First-principles data

We ran PBEsol on a (100) slab of SrRhZn (P4/nmm, No. 129) (4.5 Å thick layer) (remark: doubtful) and found that its electronic DOS in a window of about ±0.2 eV centered on the Fermi energy is 0.628 states/eV per atom. We ran rev-vdW-DF2 on a (110) slab of Nb2IrPd (P4/mmm, No. 123) (7.9 Å thick layer) and found that its electronic DOS in a window of about ±0.2 eV centered on the Fermi energy is 0.912 states/eV per atom. When substitutional Te on the Se site (Te_{Se}) (next to 2 Ir and 1 Ni) in IrNiSe4 (C2/m, No. 12) (substitution level 1/24) is calculated with r2SCAN+D3(BJ), the electronic DOS in a window of about ±0.4 eV centered on the Fermi energy is 0.409 states/eV per atom. When Bi substituting for Sb (site 2 of 2) in CsNaMg2Sb2 (P4mm) (1 in 8) is calculated with PET-OMat-S (machine-learned potential), the substitution energy E_sub is 0.39 eV. We ran PBEsol on Ag8Al (I4/mmm, No. 139) and found that its enthalpy of formation is -0.05 eV/atom. We ran r2SCAN on CuAgZnSnS4 (P21, No. 4) and found that its V/N is 21.4 Å³/atom. We ran revTPSS on the (001) surface of GeSiO4 (P-421m) (11.2 Å film) and found that its ionization energy is 6.34 eV. When a neutral Pt self-interstitial (Pt_{i}) in Ca3Pt2Ge3 (P21/m, No. 11) (32-atom simulation cell) is calculated with HSE06, the electronic DOS in a window of about ±0.4 eV centered on the Fermi energy is 0.382 states/eV per atom. We ran vdW-DF2 on ordered CsCuCdSe0.5S1.5 (Cm, No. 8) (remark: doubtful) and found that its hole conductivity effective mass (directional harmonic mean) is 1.267 m₀. We ran PBEsol on La2AgCu (Pmn21) and found that its electronic DOS in a window of about ±0.2 eV centered on the Fermi energy is 0.839 states/eV per atom. When a (110) slab of CoPtNi2 (P4mm, No. 99) (3.7 Å thick layer) is calculated with HSEsol, the calculated band gap is 0.00 eV. When neutral Pt on the P site (Pt_{P}) in K4PtP2 (R-3m, No. 166) (28-atom simulation cell) is calculated with r2SCAN+SOC, the electronic DOS in a window of about ±0.4 eV centered on the Fermi energy is 0.645 states/eV per atom.